Computed values

Compound; Space group; Functional; Hole energy at the onset of rapid impact ionization from G₀W₀ [eV]; G0W0 electron lifetime at 15 eV above the CBM [fs]; Calculated Eg (G0W0, as used in the ionization rates) [eV]
Bi₂HfO₄Se; P2₁/c; G₀W₀@r2SCAN; 5.6; 0.82; 1.84